DFT results

CdHgMg2Se4 (space group No. 121) | r2SCAN+rVV10 | energy of formation -0.96 eV/atom